DFT results

a mean-field microkinetic model on rev-vdW-DF2 (worse than guessing on published processes) run on PtSi deposition on the Si-terminated (011) face of PtSi (indexed with b < a < c) by thermal ALD with successive exposures to PtF6 and SiH3Cl, doses: 10 Pa for 2 s then 100 Pa for 10 s, with 5 s purges (remark: this model missed its lab check; some by-products' volatility is assumed; saturation is unsure, as dense layers rebuild the surface; no growth of PtSi; that may be false, as this functional puts deposition too far uphill; not yet steady) finished: net growth per cycle of platinum at a deposition temperature of 300 °C = 0.00 atoms/nm², net growth per cycle of silicon at a deposition temperature of 300 °C = 0.00 atoms/nm²
r²SCAN+rVV10 run on SiO2 (amorphous, Si:OH = 6:1, model formula Si36O75H6), reaction Si-OH + H2O → Si-OH + H2O of one molecule with one Si-OH bond, at one 1.62 Å bond picked for a low transition state, with the attacked Si bonded to 4 O, and the leaving O to 1 H and 1 Si at an angle of 114° to the bond, with the molecule beside it, before it reacts (remark: the glass is a bond-switching model) finished: leaving-group distance d(Si–O_lg) at the attacked Si = 1.63 Å, internuclear distance r between the attacked silicon and the oxygen of the attacking molecule = 3.67 Å, O–H distance (O from the molecule, H the transferred atom) = 0.97 Å, O···H distance (leaving atom to transferred atom) = 3.31 Å